ordered ScPt<sub>2</sub>Ga<sub>0.5</sub>Al<sub>0.5</sub> in P-3m1, (10-11) surface plane, top layer Sc, then Pt / r²SCAN / work function 3.62 eV